Simulation summary

Cs2GeI4 (I4/mmm), (100) surface, 8.7 Å film
functional: PBEsol
theoretical lowest direct bandgap: 0.946 eV

Cu1 O5 Ti2 (C2/c), neutral oxygen vacancy (2-fold site), 32 atoms per supercell
functional: HSE06
remark: doubtful: the result may owe much to the strain of another method's geometry
theoretical largest gap near EF: 1.194 eV
theoretical occupied-unoccupied gap: 1.194 eV

Al10 Mo1 W1 (P312), neutral aluminum vacancy (site 1 of 5), relative to the pure elements, supercell of 36 atoms
functional: r2SCAN
formation energy E_f: 2.07 eV

SrPdF5 (C2/c), Au substituting for Pd, 25% Au
functional: PBEsol
remark: doubtful: a missing or small moment may come from starting with too little spin, or none
total magnetic moment per cell: 1 Bohr magnetons
maximum local spin moment: 0.292 Bohr magnetons

Hg2Zn4STe5 (P1), Al substituting for Zn (site 4 of 4), 1 in 12
functional: r2SCAN
substitution energy: 0.53 eV

B1 K1 O2 (R-3c), tin-on-boron substitution, 1/12 substitution
functional: DD-r2SCANH
remark: doubtful
theoretical largest gap near EF: 4.617 eV

Mg2 Si1 (P-62m), neutral silicon vacancy (site 1 of 2), 54 atoms per supercell
functional: MS2
density of electronic states g(E) within roughly 0.4 eV on either side of the Fermi level: 0.201 states/eV per atom

S1 Te2 Zn3 (Imm2), (010) surface plane, t_film = 12.4 Å
functional: HSE06
CBM depth below vacuum: 3.42 eV

Cd5 Hg1 Te6 (C2), (100) surface plane, t_film = 13.8 Å
functional: r2SCAN
surface energy γ: 0.28 J m⁻²

Ba4Ca3Mg (P4/mmm), neutral H interstitial, 32-atom cell
functional: PBEsol
density of electronic states g(E) within roughly 0.4 eV on either side of the Fermi level: 1.361 states/eV per atom

B1 W3 (Cmcm), (010) surface plane, t_film = 13.8 Å
functional: PBEsol
surface energy γ: 3.43 J m⁻²

N3 Ti4 (Cmmm)
functional: HSE06
density of electronic states g(E) within roughly 0.4 eV on either side of the Fermi level: 0.376 states/eV per atom